Calculated properties

Task: estimate the r²SCAN result for Ga3SeTe2 (C2/m).
Answer: energy of formation -0.5 eV/atom

Task: estimate the r²SCAN result for intermetallic CeCo2Ni3 (Cmmm).
Answer: energy of formation -0.1 eV/atom

Task: estimate the PBE result for B2CuPS2 (I-4m2).
Answer: energy of formation -0.3 eV/atom

Q: What does r²SCAN give for Li3BiF6 (P-1)?
A: The energy of formation is -2.9 eV/atom.

Q: What does r²SCAN+rVV10 give for the thallium indium arsenide Tl3InAs2 (P-1) (spin polarisation off)?
A: The energy of formation is -0.1 eV/atom.

Q: What does r²SCAN give for the cesium niobium fluoride CsNbF6 (Fm-3m)?
A: The energy of formation is -3.4 eV/atom.

Task: estimate the r²SCAN result for Ba2CoO6Te (I4/mmm).
Answer: energy of formation -2.1 eV/atom

Q: What does r²SCAN give for the sodium tantalum selenide NaTaSe2 (P6_3/mmc)?
A: The energy of formation is -1.1 eV/atom.

Task: estimate the r²SCAN result for the scandium iron aluminum silicide Sc3FeAl3Si2 (P-62m) (spin polarisation off).
Answer: energy of formation -0.6 eV/atom

Q: What does r²SCAN give for the rubidium iron oxide RbFe3O5 (R32)?
A: The energy of formation is -1.7 eV/atom.

Q: What does r²SCAN give for the scandium vanadium fluoride ScVF6 (Fm-3m)?
A: The energy of formation is -3.8 eV/atom.

Q: What does r²SCAN give for the sodium lithium oxide NaLiO (P-62m)?
A: The energy of formation is -1.6 eV/atom.

Task: estimate the r²SCAN result for the lutetium tungsten oxide Lu2WO5 (C2/m).
Answer: energy of formation -3.2 eV/atom

Q: What does PBE give for intermetallic Sm3Ir2Pt2Al4 (Immm)?
A: The energy of formation is -1.0 eV/atom.

Task: estimate the r²SCAN+rVV10 result for Co2O2(SO4)·3H2O (I4_1) (spin polarisation off).
Answer: energy of formation -1.2 eV/atom

Task: estimate the r²SCAN+U result for the sodium nickel fluoride NaNiF4 (P312).
Answer: energy of formation -2.3 eV/atom

Task: estimate the r²SCAN+rVV10 result for the hafnium vanadium fluoride HfVF8 (C2/c).
Answer: energy of formation -3.6 eV/atom

Task: estimate the r²SCAN+rVV10 result for the cesium sodium iodide Cs2NaI (Fm-3m).
Answer: energy of formation -0.7 eV/atom

Task: estimate the r²SCAN+rVV10 result for the titanium tantalum sulfide Ti2TaS6 (P-31m).
Answer: energy of formation -1.4 eV/atom

Task: estimate the r²SCAN+U result for the iron aluminum vanadium oxide Fe2AlVO6 (P1).
Answer: energy of formation -2.3 eV/atom

Task: estimate the r²SCAN result for α-H2Mg.
Answer: energy of formation -0.3 eV/atom
As measured, it has a formation enthalpy of -74.5 kJ/mol (rutile type, 298 K).

Task: estimate the rev-vdW-DF2 result for the cesium rubidium oxide CsRbO (R-3m).
Answer: energy of formation -1.1 eV/atom

Q: What does r²SCANh give for LaYI3Cl3 (P-6)?
A: The energy of formation is -2.2 eV/atom.

Task: estimate the r²SCAN result for Cl2F2K2Mg (I4/mmm).
Answer: energy of formation -2.8 eV/atom